W2Ru (space group No. 139) | HSE06 | electronic density of states near the Fermi level (within about 0.2 eV): 0.756 states/eV per atom | average band velocity magnitude at E_F: 5.827 10⁵ m/s
Cu5Zn4Pb (space group P4/mmm) | PET-OMAD-S (machine-learned potential) | ΔH_f: 0.0 eV per atom
ZrNiSi3 (space group No. 65), at 3 gigapascals | HSE06 | electronic density of states near the Fermi level (within about 0.2 eV): 0.163 states/eV per atom
C7H9NO2S (space group No. 1), (100) in-plane biaxial strain of +1.5% | r2SCAN+D3(BJ) | strain energy per atom: 0.333 meV atom⁻¹ | mean in-plane stress σ_∥ (positive = tensile): 0.444 GPa